Simulation summary

InGaSb2 in P3m1, -2% biaxial strain in the (0001) plane / SevenNet-0 (machine-learned potential) / lowest zone-center optical phonon frequency (negative if imaginary) 39.82 cm⁻¹
hexagonal close-packed platinum / MACE-MPA-0 (machine-learned potential) / lowest zone-center optical phonon frequency (negative if imaginary) -27.09 cm⁻¹